| Compound | Space group | Functional | Result |
|---|---|---|---|
| monoclinic Sc₄Ta₂Sn₃C₃ | C2/c | DFT-r2SCAN | plasma energy 3.32 eV; rms Fermi velocity ⟨v_F²⟩^(1/2) 4.55 ×10⁵ m/s; λ × ρ0 22.2 ×10⁻¹⁶ Ω m²; minimum plasma energy ħω_p 2.13 eV; Drude plasma energy (maximum over directions) 3.82 eV; resistivity scaling figure of merit ρλ for the best axis 17.9 ×10⁻¹⁶ Ω m² |
| cubic VRuRhZn | F-43m | DFT-r2SCAN | plasma energy 1.80 eV; rms Fermi velocity ⟨v_F²⟩^(1/2) 3.68 ×10⁵ m/s; λ × ρ0 60.4 ×10⁻¹⁶ Ω m² |
| tetragonal SrLa₂Si₂ | P4/mbm | DFT-r2SCAN | plasma energy 1.92 eV; rms Fermi velocity ⟨v_F²⟩^(1/2) 3.43 ×10⁵ m/s; λ × ρ0 48.4 ×10⁻¹⁶ Ω m²; minimum plasma energy ħω_p 1.91 eV; Drude plasma energy (maximum over directions) 1.93 eV; resistivity scaling figure of merit ρλ for the best axis 47.8 ×10⁻¹⁶ Ω m² |
| hexagonal Mg₂IrGa₃ | P6₃/mmc | DFT-r2SCAN | plasma energy 4.95 eV; rms Fermi velocity ⟨v_F²⟩^(1/2) 6.92 ×10⁵ m/s; λ × ρ0 14.7 ×10⁻¹⁶ Ω m²; minimum plasma energy ħω_p 4.53 eV; Drude plasma energy (maximum over directions) 5.69 eV; resistivity scaling figure of merit ρλ for the best axis 11.8 ×10⁻¹⁶ Ω m² |
| Y2AuGa | P4/mmm | DFT-r2SCAN | plasma energy 4.44 eV; rms Fermi velocity ⟨v_F²⟩^(1/2) 6.11 ×10⁵ m/s; λ × ρ0 16.0 ×10⁻¹⁶ Ω m²; minimum plasma energy ħω_p 4.36 eV; Drude plasma energy (maximum over directions) 4.58 eV; resistivity scaling figure of merit ρλ for the best axis 15.0 ×10⁻¹⁶ Ω m² |
| rhombohedral CsInH | R-3m | r²SCAN+rVV10 | plasma energy 0.55 eV; rms Fermi velocity ⟨v_F²⟩^(1/2) 4.31 ×10⁵ m/s; λ × ρ0 966 ×10⁻¹⁶ Ω m²; minimum plasma energy ħω_p 0.07 eV; Drude plasma energy (maximum over directions) 0.67 eV; resistivity scaling figure of merit ρλ for the best axis 654 ×10⁻¹⁶ Ω m² |
| orthorhombic Sc₂Ga₃ | Fdd2 | DFT-r2SCAN | plasma energy 3.13 eV; rms Fermi velocity ⟨v_F²⟩^(1/2) 3.23 ×10⁵ m/s; λ × ρ0 17.5 ×10⁻¹⁶ Ω m²; minimum plasma energy ħω_p 2.40 eV; Drude plasma energy (maximum over directions) 3.50 eV; resistivity scaling figure of merit ρλ for the best axis 14.3 ×10⁻¹⁶ Ω m² |
| rhombohedral Sc₈As₃PSe₄ | R-3m | DFT-r2SCAN | plasma energy 4.18 eV; rms Fermi velocity ⟨v_F²⟩^(1/2) 5.66 ×10⁵ m/s; λ × ρ0 16.7 ×10⁻¹⁶ Ω m²; minimum plasma energy ħω_p 3.61 eV; Drude plasma energy (maximum over directions) 4.43 eV; resistivity scaling figure of merit ρλ for the best axis 14.9 ×10⁻¹⁶ Ω m² |